With rev-vdW-DF2, we obtain for an interstitial C atom in the subsurface layers of the Al/Rh-terminated RhAl(110) slab (C in its lowest-energy position at 2.15–4.3 Å depth, 1.3 atoms nm⁻²) a largest displacement of a host atom of 0.53 Å and a strain energy of the host lattice of 1.27 eV.

Calculations on subsurface Cl interstitial in Rh(100) (Cl in its lowest-energy position at 2.15–4.3 Å depth, 1.7 atoms nm⁻²) with rev-vdW-DF2 (remark: a host atom moved far off its site) yield a largest displacement of a host atom of 1.44 Å and a strain energy of the host lattice of 3.59 eV.

Calculations on atomic H on the Si-terminated PtSi(011) surface (axes b < a < c, 1.3 H atoms/nm², most stable site) with rev-vdW-DF2 (remark: run without spin, though it may be magnetic) yield a largest displacement of a host atom of 0.09 Å and a strain energy of the host lattice of 0.05 eV.

Calculations on the TS geometry for migration of atomic hydrogen into the Al3Ta(110) surface terminated by Al (between the most stable absorbed states of H at depths ≤ 2.15 Å and 2.15–4.3 Å, at 1.4 atoms/nm²) with rev-vdW-DF2 yield a largest displacement of a host atom of 0.37 Å and a strain energy of the host lattice of 0.34 eV.

Calculations on interstitial H in the subsurface of Al-terminated θ-CuAl2(001) (least tightly bound of 7 adsorbed H per cell (9.6 per nm²), incorporated at its most favorable site up to 2.15 Å into the slab, with the others kept on the surface) with rev-vdW-DF2 yield a largest displacement of a host atom (in the cell, from all its H atoms together) of 0.63 Å and a strain energy of the host lattice (in the cell, from all its H atoms together) of 1.33 eV.

With rev-vdW-DF2, we obtain for atomic H on the Al/Ir-terminated IrAl(110) surface (the most weakly bound atom of an adsorbed layer of 9.8 H atoms/nm² (5 per cell), with the others left on the surface, most stable site) a largest displacement of a host atom (in the cell, from all its H atoms together) of 0.12 Å and a strain energy of the host lattice (in the cell, from all its H atoms together) of 0.26 eV.

Calculations on atomic H on the stepped Mo(321) surface (6 H* per cell, areal density 10.8 nm⁻², weakest-binding H at its minimum-energy site, other H* staying adsorbed) with rev-vdW-DF2 yield a largest displacement of a host atom (in the cell, from all its H atoms together) of 0.13 Å and a strain energy of the host lattice (in the cell, from all its H atoms together) of 0.26 eV.

Calculations on subsurface H interstitial in Ir(100) (H in its lowest-energy position at 2.15–4.3 Å depth, 1.7 atoms nm⁻²) with rev-vdW-DF2 (remark: the real surface reconstructs, unlike this one) yield a largest displacement of a host atom of 0.09 Å and a strain energy of the host lattice of 0.14 eV.